H-atom loss on electron ionization of gaseous CHBrI (products: CBrI⁺ + H + 2 e⁻) was studied in PBE0-D3(BJ)//ωB97X-D3(BJ) (remark: not checked against measurements), where its thermodynamic threshold energy at 0 K equals 12.18 eV.